First-principles data

## α-AlF3(11-20) surface, ligand transfer F* + AlCl(CH3)2 → Cl* + AlF(CH3)2, which hands Cl to a top Al atom (originally bonded to 5 F), simulation cell with a 1.39 nm² cross-section parallel to the surface
r2SCAN+rVV10 results
bond distance of the new Cl–Al bond in the final state: 2.10 Å

## monoclinic hafnia [P2_1/c], interstitial tantalum atom, minimum-energy configuration at every charge state
HSE06 results
remark: not checked against measurements
lowest principal elastic dipole moment at charge -1 and EF = Ev (positive sign: defect expands the lattice): 4.3 eV
middle principal elastic dipole moment at charge -1, Fermi level at VBM (sign convention: positive expands the crystal): 15.9 eV
P1 in the -1 charge state for EF = Ev (elastic dipole principal values ordered P1 ≥ P2 ≥ P3, positive for dilatation of the crystal): 30.9 eV

## α-quartz SiO2 [P3221], Ge on Si's site next to interstitial H, net spin 1 μB at charge 0 and 0 μB at charge -1
DD-r2SCAN results
remark: it has rearranged away from the named sites; one charge is never the lowest (negative U)
(0/−1) level relative to the valence band maximum: 6.39 eV
(0/−1) level's depth below the conduction band minimum: 4.19 eV

## F-decorated O vacancy close to the interface of Al2O3 on Ge(001), in amorphous Al2O3, 0.4 Å from interface 1, where the upper (001) face of Ge meets Al2O3
HSE06 results
remark: one site in one model; shallow levels aren't counted; includes a wider rearrangement of the stack; its depth differs with its charge
ground-state charge state in the p-type limit (EF at the Ge VBM): 1 e
stable charge state at the Ge CBM: -1 e

## anosovite-type tantalum(V) nitride, erbium-on-tantalum substitution, 4c site, 6 N neighbors at an average distance of 2.08 Å, Δμ_Er = -3.47 eV and Δμ_Ta = -1.68 eV relative to the pure elements
r2SCAN with HSE06 band edges results
remark: a lower state may be missing; the guest's 4f shell is frozen; not checked against measurements
formation energy in the 0 charge state with the Fermi level at the valence band maximum: 3.86 eV
formation energy in the -2 charge state with the Fermi level at the valence band maximum: 5.08 eV
defect formation energy E^f for a mid-gap Fermi level: 2.81 eV

## aqueous cleavage of the Ti-N bond of Ti(OOH)(OH)2-NHTi(OH)3 (a cluster model of titanium nitride in peroxide) by OH⁻, reactants plus 3 explicit H2O, etchant conc. 1 M, hydrolysis route
r2SCAN-D4/SMD//B3LYP-D4 results
remark: this method missed its lab check; the metal has fewer neighbors than in many solids, so may react far more easily than its film; the metal may hold too few waters; ωB97M-V's barriers on metals are below measured ones; forms with a further bridge, which can be much lower, were left out
activation free energy at 25 °C (largest rise from the reactants or any earlier minimum): 13.9 kJ mol⁻¹
common logarithm of the transition-state theory (TST) rate per bond per second in 1 molar etchant at 25 °C: 10.4

## amorphous phase of In-Ga-Zn-O with 3:1:1 cation stoichiometry, H atom (neighbours Zn at 1.75 Å (which has 3 O), In at 1.85 Å (3 O); nearest O at 2.27 and 2.63 Å) at an O vacancy with one H 2.2 Å away (charge 0; as H on metal; the missing O was bonded to 2 In and 1 Ga; the metals nearest to the vacant site are In at 1.7 Å, Ga at 1.9 Å, In at 2.9 Å, Zn at 3.2 Å and In at 3.4 Å)
r²SCAN results
remark: not checked against measurements; a learned potential made the glass; it may ionize in a larger cell; this form is never the stable one in HSE06
¹H isotropic hyperfine parameter a: 257 MHz
A_min(¹H) (hyperfine principal value of smallest magnitude): 253 MHz
¹H A-tensor principal value (middle by absolute value): 255 MHz
¹H hyperfine coupling tensor principal component (largest in magnitude): 262 MHz

## an antiparallel bilayer of CdI2-type PbBr2 sliding from AbC AcB to AbC BaC stacking, sites lettered from the bottom, anions in capitals
optB86b-vdW results
remark: the same calculation in r2SCAN+rVV10 missed its lab check; sensitive to the choice of valence shells
shear domain wall thickness in the FK model: 2.09 nm